First-principles data

## CdSnTe2 [R-3m, No. 166]
WC results
remark: doubtful: it includes the strain energy of another functional's geometry
ΔHf: -0.27 eV per atom

## CaPdSiN [P4/nmm, No. 129]
PET-OMAD-S (machine-learned potential) results
remark: without LO-TO splitting
highest-frequency Γ mode without LO–TO splitting: 990 cm^-1

## Pd2AuAl [P4/mmm, No. 123]
LDA results
ΔHf: -0.64 eV per atom

## ReVB2 [Amm2, No. 38]
PBEsol results
remark: without LO-TO splitting
highest-frequency Γ mode without LO–TO splitting: 748 cm^-1

## Mg2Cu3PtZn6 [Imm2, No. 44]
r²SCAN+SOC results
electronic density of states near the Fermi level (within about 0.4 eV): 0.327 states/eV per atom

## Ac2Lu2Te5S [Cm, No. 8], -2.4% equibiaxial strain in (010), other strain components zero
PBEsol results
remark: without LO-TO splitting
highest-frequency Γ mode without LO–TO splitting: 224 cm^-1

## La5ScIn2N2 [I4/mmm]
r²SCAN+SOC results
ΔHf: -1.04 eV per atom

## GdGaO3 [R-3c], on the lattice of GdAlO3
HSE06 results
largest local spin magnetic moment μ_spin: 6.919 Bohr magnetons

## Rb4LiH5 [R-3m]
r2SCAN results
D_calc: 2.558 g/cm3
mean nearest-neighbor separation: 2.814 Å
a: 3.985 Å
lattice constant c: 50.12 Å
average distance from the Li site to its 6 nearest neighbors: 2.565 Å

## BaPtAs2O8 [C2/m, No. 12]
r2SCAN results
lowest ω_opt(Γ) (< 0 if imaginary): 57.26 cm^-1
average ε∞: 3.800
isotropically averaged refractive index n(λ → ∞): 1.949

## ScInS2 [R3m, No. 160], (0001) plane strained biaxially by -3.6%
BLYP results
V/N: 23.5 Å³/atom

## La2NiRhGe6 [Amm2, No. 38]
MACE-MPA-0 (machine-learned potential) results
ΔHf: -0.72 eV per atom